MoSeTe (space group P6_3mc), (0001) biaxial strain, ε = +1.6%
functional: PBE+D3(BJ)
energy relative to the unstrained cell: 5.902 meV/atom
mean in-plane stress, positive in tension: 2.820 GPa

InLiTl2Cl6 (space group P-3m1), uniaxial [0001] strain of -2%
functional: PET-OMat-S (machine-learned potential)
energy relative to the unstrained cell: 1.127 meV/atom
uniaxial stress, positive in tension: -0.628 GPa

KO3Br (space group R3m), (0001) biaxial strain, ε = -1%
functional: CHGNet 0.3.0 (machine-learned potential)
energy relative to the unstrained cell: 0.318 meV/atom
mean in-plane stress, positive in tension: -0.274 GPa

rock-salt PbTe (space group Fm-3m), +2.4% uniaxial strain along [001]
functional: LDA
energy relative to the unstrained cell: 7.248 meV/atom
uniaxial stress, positive in tension: 2.839 GPa

Fe2CdO4 (space group I4_1/amd), shear strain of +3% between the [110] and [001] directions
functional: PET-OMat-S (machine-learned potential)
remark: doubtful
energy relative to the unstrained cell: 2.410 meV/atom
shear stress: 2.192 GPa

shandite Pb2Ni3S2, +2% biaxial strain parallel to (0001), zero out-of-plane strain
functional: r2SCAN
energy relative to the unstrained cell: 5.621 meV/atom
mean in-plane stress, positive in tension: 2.610 GPa

Co4GeSi3 (space group R3), uniaxial [1-100] strain of +2%
functional: MACE-MPA-0 (machine-learned potential)
energy relative to the unstrained cell: 4.019 meV/atom
uniaxial stress, positive in tension: 5.671 GPa

CdHgAsI (space group R3m), +1.5% biaxial strain in the (11-20) plane
functional: MACE-MPA-0 (machine-learned potential)
energy relative to the unstrained cell: 2.309 meV/atom
mean in-plane stress, positive in tension: 0.681 GPa